Computed values

r²SCAN predicts that Ga4AlN2As3 (R3m) ((0001) biaxial strain, ε = -1%) has a volume of 17 Å³ per atom.
WC gives ordered Mg0.4Hg0.6S (I-4m2) a formation energy of -0.9 eV per atom.
rev-vdW-DF2 gives P4SeO7 (P-1) (at 8 GPa) a lattice constant a of 6.042 Å, a lattice constant b of 6.731 Å, a lattice constant c of 7.522 Å, a density of 3.557 g/cm³, a mean distance to the nearest neighbour of 1.618 Å and a shortest distance from O to its first shell of neighbours of 1.464 Å.
PET-OMat-S (machine-learned potential) predicts that Ti3Co3Ge2Si (P-62m) has a shear modulus (Hill average) of 83.50 GPa, a Young's modulus (Hill average) of 214.9 GPa, an elastic constant C11 of 265.0 GPa, an elastic constant C12 of 107.3 GPa, an elastic constant C13 of 129.1 GPa and an elastic constant C33 of 253.6 GPa.
optB88-vdW predicts that InAlO3 (R3c) has a hole mass (harmonic mean over directions) of 2.692 m_e.
r²SCAN gives SnPbSi4CGe5 (R3) ((0001) biaxial strain, ε = +2.4%) a strain normal to the (0001) plane of -0.783 %.
GGA-PBEsol gives U2CoC2 (I4/mmm) (remark: doubtful) an elastic constant C33 of 339.4 GPa.
PET-OMat-S (machine-learned potential) gives CsCrSe2 (R-3m) a shear modulus (Hill average) of 23.44 GPa, a Young's modulus (Hill average) of 58.79 GPa, an elastic constant C11 of 75.61 GPa, an elastic constant C12 of 20.52 GPa, an elastic constant C13 of 22.19 GPa and an elastic constant C33 of 77.49 GPa.
OFR2 gives Al4Zr3C6 (R-3m) a computed band gap of 0.0 eV.
CHGNet 0.3.0 (machine-learned potential) predicts that Sr2ScFe3O9 (P-3m1) (remark: without LO-TO splitting) has a highest zone-center phonon of 558 cm⁻¹.
MACE-MPA-0 (machine-learned potential) gives TlYbS2 (P63/mmc) (remark: doubtful: it relaxed to a cell whose proportions differ from the given one's by over 8%; without LO-TO splitting) a highest zone-center phonon of 232 cm⁻¹.
optB88-vdW gives Pd4Cu3Sn2 (C2/m) ((100) biaxial strain, ε = +2%) a density of states within about 0.2 eV of the Fermi level of 0.295 states/eV per atom.
r²SCAN gives Pt3AuSi6 (R-3m) a computed band gap of 0.0 eV.
HSE gives Ni7Cu2 (C2/m) (on the lattice of Pd7Cu2) (remark: doubtful: the cell isn't fully relaxed) a computed band gap of 0.0 eV.
r²SCAN gives Hg3AsI3 (Pm) a transverse speed of sound in a polycrystal of 0.873 km/s and an elastic Debye temperature of 87.19 K.
PET-OMat-S+D3(BJ) (machine-learned potential) predicts that SbAlCl6 (C2/m) has a formation energy of -1.5 eV per atom.